Simulation summary

Calculations on Ca2CdO3 (Immm, No. 71) with DFT-PBEsol yield an effective mass of electrons of 0.40 m0. Calculations on SnPb3S3Se (R3m, No. 160) with DFT-HSE06 yield an effective mass of electrons of 0.15 m0.